| Crystal | Space group | Theory | Remark | Result |
|---|---|---|---|---|
| In2Ga2AlAs5 | R3m | DFT-PBEsol | - | minimum optical phonon frequency ω_min at the Γ point (imaginary modes negative) 33.76 1/cm |
| Ba2AlAsO6 | Fm-3m | DFT-PBEsol | - | electron band mass 0.17 m_e |
| Ba2HfOS3 | Immm | r2SCAN+D3(BJ) | - | average high-frequency dielectric constant 5.429; polarization-averaged long-wavelength refractive index 2.330 |
| Sr4PbSe5 | I4/m | DFT-PBEsol | - | bulk elastic modulus 47 GPa |
| TlMnF6 | R-3 | DFT-PBEsol | - | N(E) within ~0.2 eV of EF 0.402 states/eV per atom; electron spin polarization in an energy window around EF 9.72 %; polycrystalline shear modulus in the Voigt-Reuss-Hill approximation 11.04 GPa; isotropic Young's modulus in the Voigt–Reuss–Hill (VRH) scheme 17.92 GPa; second-order elastic constant C11 18.19 GPa; second-order elastic constant C12 -14.27 GPa |
| MgScCu2 | Fm-3m | revTPSS | - | calculated energy gap 0.0 eV |
| BaLa2O2 | I4/mmm | BLYP | doubtful: it relaxed to a cell whose proportions differ from the given one's by over 8% | second-order elastic constant C33 27.55 GPa; second-order elastic constant C44 5.89 GPa; Poisson's ratio (Hill) 0.284 |
| PbLaO2F | P21/m | DFT-HSE06 | - | minimum optical phonon frequency ω_min at the Γ point (imaginary modes negative) 59.40 1/cm |